Q: What does B3LYP-D4/C-PCM with no outer waters give for aqueous [Ce(H2NSO3)(H2O)8]²⁺ (tricapped trigonal prismatic, doublet, ligand bound by 1 sulfuryl O; ligand, in any protonation state: sulfamate)?
A: The r(Ce–O_sulfuryl) is 2.565 Å, the d_min(Ce–OH2) is 2.572 Å and the longest Ce–O(aqua) distance is 2.622 Å.